zincblende BAs, silicon–hydrogen defect pair (Si(B)–H(i)), charge-state-specific ground-state geometry; DFT-r2SCAN (remark: not checked against measurements); Ω_rel at q = 0: 16.2 Å3; formation energy sensitivity to equibiaxial tensile strain in the (001) plane for the defect with charge 0, ∂E_form/∂ε: -219 meV/%; minimum ∂E_form/∂ε over orientations, uniaxial tension along [110] with lateral relaxation, charge state 0: -137 meV/%; strain sensitivity of the defect formation energy under [110] uniaxial tensile stress, signed maximum over orientations (q = 0): -79 meV/%
rocksalt MgO, gallium–titanium defect pair (Ga(Mg)–Ti(Mg)), charge-state-specific ground-state geometry; DFT-HSE06 (remark: not checked against measurements); ΔV_rel (q = -1, EF = EV): 16.4 Å3; relaxation volume in charge state -1 with the Fermi level at the conduction band minimum: 6.1 Å3
zincblende InP, substitutional palladium on the indium site, charge-state-specific ground-state geometry; DFT-r2SCAN (remark: the same atoms are lower as another defect; the spin is unsure); ΔV_rel (q = +1, EF = EV): -12.4 Å3; relaxation volume in charge state +1 with the Fermi level at the conduction band minimum: 1.3 Å3; (dE_f/dε_∥)_min over orientations, (001) biaxial strain, tension positive, q = +1, EF = E_VBM: -8 meV/%; maximum dE_f/dε over defect orientations for biaxial tensile strain in the (001) plane, q = +1, EF at the VBM: 76 meV/%; minimum ∂E_form/∂ε over orientations, uniaxial tension along [110] with lateral relaxation, charge state +1, Fermi level at Ev: -4 meV/%; maximum strain derivative of the defect formation energy over orientations, uniaxial tension along [110], charge state +1, Fermi level at the VBM: 38 meV/%
RuO2 (space group P4_2/mnm), nitrogen interstitial, lowest-energy site, kick-out configuration with N on the O site, N coordinated by 1 O, host O displaced from lattice sites; DFT-r2SCAN (remark: run without spin, though r2SCAN would give the crystal moments; rough, from a coarse k-mesh); relaxation volume: 5.6 Å3
CuAu-I ordered InGaAs2 (space group P-4m2), Ir on Ga's site, an ordered alloy, in its lowest form at each charge; DD-r2SCAN (remark: not checked against measurements); ΔV_rel (q = +1, EF = EV): -2.0 Å3; relaxation volume in charge state +1 with the Fermi level at the conduction band minimum: 13.9 Å3; dE_f/dε_∥ ((001) biaxial strain, tension positive, charge state +1, EF = E_VBM): -54 meV/%; strain coefficient of the formation energy (tension positive) for uniaxial loading along [100] of the tetragonal cell with free lateral relaxation, most negative or least positive over orientations, charge +1, Fermi level at EV: -58 meV/%; strain coefficient of the formation energy (tension positive) for uniaxial loading along [100] of the tetragonal cell with free lateral relaxation, most positive over orientations, charge +1, Fermi level at EV: 4 meV/%
cubic AlAs, substitutional chromium on the aluminum site, charge-state-specific ground-state geometry; DFT-HSE06 (remark: not checked against measurements); ΔV_rel (q = +1, EF = EV): 0.5 Å3; relaxation volume in charge state +1 with the Fermi level at the conduction band minimum: -3.0 Å3; dE_f/dε_∥ ((001) biaxial strain, tension positive, charge state +1, EF = E_VBM): -2 meV/%; strain sensitivity of the charged-state formation energy at the VBM, q = +1, uniaxial tensile stress along [110], signed per unit tensile strain: -1 meV/%
NiSi2 (space group Fm-3m), H migration by the interstitial mechanism, at the highest saddle for diffusion in three dimensions, H next to 2 Si and 2 Ni; DFT-r2SCAN (remark: rough, from a coarse k-mesh); relaxation volume: 7.7 Å3
monoclinic HfO2 (space group P21/c), Si on Hf's site next to Si on Hf's site, in its lowest form at each charge; DD-r2SCAN (remark: not checked against measurements); ΔV_rel (q = -2, EF = EV): 8.4 Å3; relaxation volume in charge state -2 with the Fermi level at the conduction band minimum: 5.9 Å3; dE_f/dε_∥ ((001) biaxial strain, tension positive, charge state -2, EF = E_VBM): 32 meV/%; strain sensitivity of the charged-state formation energy at the VBM, q = -2, uniaxial tensile stress along [100], signed per unit tensile strain: -131 meV/%
3C-GaP, magnesium–oxygen defect pair (Mg(Ga)–O(P)), charge-state-specific ground-state geometry; DFT-r2SCAN (remark: not checked against measurements); ΔV_rel (q = -1, EF = EV): -7.6 Å3; relaxation volume in charge state -1 with the Fermi level at the conduction band minimum: -4.5 Å3; (dE_f/dε_∥)_min over orientations, (001) biaxial strain, tension positive, q = -1, EF = E_VBM: 24 meV/%; maximum dE_f/dε over defect orientations for biaxial tensile strain in the (001) plane, q = -1, EF at the VBM: 95 meV/%; minimum ∂E_form/∂ε over orientations, uniaxial tension along [110] with lateral relaxation, charge state -1, Fermi level at Ev: -25 meV/%; maximum strain derivative of the defect formation energy over orientations, uniaxial tension along [110], charge state -1, Fermi level at the VBM: 73 meV/%
wurtzite AlN, scandium–nitrogen defect pair (Sc(Al)–N(i)), charge-state-specific ground-state geometry; DD-r2SCAN (remark: not checked against measurements); ΔV_rel (q = -1, EF = EV): 16.7 Å3; relaxation volume in charge state -1 with the Fermi level at the conduction band minimum: 9.7 Å3; dE_f/dε_∥ ((001) biaxial strain, tension positive, charge state -1, EF = E_VBM): -603 meV/%; minimum ∂E_form/∂ε over orientations, uniaxial tension along [100] with lateral relaxation, charge state -1, Fermi level at Ev: -216 meV/%; maximum strain derivative of the defect formation energy over orientations, uniaxial tension along [100], charge state -1, Fermi level at the VBM: -213 meV/%
diamond-cubic Ge (space group Fd-3m), As on Ge's site next to a vacancy of Ge, in its lowest form at each charge; DFT-r2SCAN (remark: the spin is unsure); ΔV_rel (q = -1, EF = EV): -16.2 Å3; relaxation volume in charge state -1 with the Fermi level at the conduction band minimum: -23.7 Å3; dE_f/dε_∥ ((001) biaxial strain, tension positive, charge state -1, EF = E_VBM): 95 meV/%; minimum ∂E_form/∂ε over orientations, uniaxial tension along [110] with lateral relaxation, charge state -1, Fermi level at Ev: 14 meV/%; maximum strain derivative of the defect formation energy over orientations, uniaxial tension along [110], charge state -1, Fermi level at the VBM: 78 meV/%
rhombohedral perovskite LaAlO3, magnesium–vacancy defect pair (Mg(Al)–Va(O)), charge-state-specific ground-state geometry; DFT-r2SCAN (remark: rough, as the host's stress is far from linear; not checked against measurements); ΔV_rel (q = +1, EF = EV): 4.7 Å3; relaxation volume in charge state +1 with the Fermi level at the conduction band minimum: 3.7 Å3; dE_f/dε_∥ ((001) biaxial strain, tension positive, charge state +1, EF = E_VBM): -82 meV/%; minimum ∂E_form/∂ε over orientations, uniaxial tension along [100] with lateral relaxation, charge state +1, Fermi level at Ev: -26 meV/%; maximum strain derivative of the defect formation energy over orientations, uniaxial tension along [100], charge state +1, Fermi level at the VBM: -13 meV/%
zincblende GaAs, nitrogen–zinc defect pair (N(As)–Zn(Ga)), charge-state-specific ground-state geometry; DD-r2SCAN; ΔV_rel (q = -1, EF = EV): -29.9 Å3; relaxation volume in charge state -1 with the Fermi level at the conduction band minimum: -48.0 Å3; dE_f/dε_∥ ((001) biaxial strain, tension positive, charge state -1, EF = E_VBM): 160 meV/%; minimum ∂E_form/∂ε over orientations, uniaxial tension along [110] with lateral relaxation, charge state -1, Fermi level at Ev: 74 meV/%; maximum strain derivative of the defect formation energy over orientations, uniaxial tension along [110], charge state -1, Fermi level at the VBM: 83 meV/%
c-Si, platinum–sodium defect pair (Pt(Si)–Na(i)), charge-state-specific ground-state geometry; DFT-HSE06 (remark: the spin is unsure); ΔV_rel (q = +1, EF = EV): 12.7 Å3; relaxation volume in charge state +1 with the Fermi level at the conduction band minimum: 9.8 Å3; (dE_f/dε_∥)_min over orientations, (001) biaxial strain, tension positive, q = +1, EF = E_VBM: -174 meV/%; maximum dE_f/dε over defect orientations for biaxial tensile strain in the (001) plane, q = +1, EF at the VBM: 38 meV/%; minimum ∂E_form/∂ε over orientations, uniaxial tension along [110] with lateral relaxation, charge state +1, Fermi level at Ev: -112 meV/%; maximum strain derivative of the defect formation energy over orientations, uniaxial tension along [110], charge state +1, Fermi level at the VBM: 20 meV/%
α-BeO, gallium–vacancy defect pair (Ga(Be)–Va(Be)), lowest-energy state along the hop path; DFT-HSE06 (remark: a rival form or path lies close; not checked against measurements); ΔV_rel (q = -1, EF = EV): 10.9 Å3; relaxation volume in charge state -1 with the Fermi level at the conduction band minimum: 2.9 Å3
alpha-quartz SiO2 (space group P3221), C on Si's site next to interstitial Li, in its lowest form at each charge; DFT-HSE06 (remark: not checked against measurements); ΔV_rel (q = -1, EF = EV): 19.8 Å3; relaxation volume in charge state -1 with the Fermi level at the conduction band minimum: 3.0 Å3; dE_f/dε_∥ ((001) biaxial strain, tension positive, charge state -1, EF = E_VBM): -155 meV/%; minimum ∂E_form/∂ε over orientations, uniaxial tension along [100] with lateral relaxation, charge state -1, Fermi level at Ev: -94 meV/%; maximum strain derivative of the defect formation energy over orientations, uniaxial tension along [100], charge state -1, Fermi level at the VBM: -42 meV/%
monoclinic ZrO2 (space group P2_1/c), calcium–chlorine defect pair (Ca(Zr)–Cl(O)), charge-state-specific ground-state geometry; DFT-HSE06 (remark: not checked against measurements); ΔV_rel (q = -2, EF = EV): 12.9 Å3; relaxation volume in charge state -2 with the Fermi level at the conduction band minimum: 14.1 Å3
wurtzite ZnO, silver–vacancy defect pair (Ag(Zn)–Va(Zn)), charge-state-specific ground-state geometry; DD-r2SCAN (remark: not checked against measurements); Ω_rel at q = 0: 2.8 Å3; formation energy sensitivity to equibiaxial tensile strain in the (001) plane for the defect with charge 0, ∂E_form/∂ε: -40 meV/%; minimum ∂E_form/∂ε over orientations, uniaxial tension along [100] with lateral relaxation, charge state 0: -39 meV/%; strain sensitivity of the defect formation energy under [100] uniaxial tensile stress, signed maximum over orientations (q = 0): 3 meV/%
zincblende SiC, aluminum–carbon defect pair (Al(Si)–C(Si)), charge-state-specific ground-state geometry; DFT-r2SCAN (remark: not checked against measurements); ΔV_rel (q = +1, EF = EV): -2.9 Å3; relaxation volume in charge state +1 with the Fermi level at the conduction band minimum: -3.3 Å3; (dE_f/dε_∥)_min over orientations, (001) biaxial strain, tension positive, q = +1, EF = E_VBM: 52 meV/%; maximum dE_f/dε over defect orientations for biaxial tensile strain in the (001) plane, q = +1, EF at the VBM: 60 meV/%; minimum ∂E_form/∂ε over orientations, uniaxial tension along [110] with lateral relaxation, charge state +1, Fermi level at Ev: 4 meV/%; maximum strain derivative of the defect formation energy over orientations, uniaxial tension along [110], charge state +1, Fermi level at the VBM: 52 meV/%
RuAl (space group Pm-3m), bromine trapped by the aluminum vacancy, Br with 8 Ru and 6 Al neighbors; DFT-r2SCAN (remark: rough, from a coarse k-mesh); relaxation volume: 3.1 Å3
W2C (space group P-31m), Cl trapped at a vacancy of W, Cl next to 3 W and 5 C, host C displaced off the lattice sites; DFT-r2SCAN (remark: rough, from a coarse k-mesh); relaxation volume: 3.6 Å3
zincblende ZnSe (space group F-43m), indium–vacancy defect pair (In(Zn)–Va(Se)), charge-state-specific ground-state geometry; DFT-r2SCAN (remark: the pair may not be bound; not checked against measurements); ΔV_rel (q = +3, EF = EV): 40.9 Å3; relaxation volume in charge state +3 with the Fermi level at the conduction band minimum: 72.5 Å3; dE_f/dε_∥ ((001) biaxial strain, tension positive, charge state +3, EF = E_VBM): -138 meV/%; minimum ∂E_form/∂ε over orientations, uniaxial tension along [110] with lateral relaxation, charge state +3, Fermi level at Ev: -71 meV/%; maximum strain derivative of the defect formation energy over orientations, uniaxial tension along [110], charge state +3, Fermi level at the VBM: -68 meV/%
quartz-type GeO2, aluminum–hydrogen defect pair (Al(Ge)–H(i)), charge-state-specific ground-state geometry; HSEsol (remark: not checked against measurements); ΔV_rel (q = +1, EF = EV): 0.5 Å3; relaxation volume in charge state +1 with the Fermi level at the conduction band minimum: 7.6 Å3
Os (space group P6_3/mmc), fluorine interstitial, most favorable position, F 4-fold coordinated by Os; DFT-r2SCAN (remark: rough, from a coarse k-mesh); relaxation volume: 13.2 Å3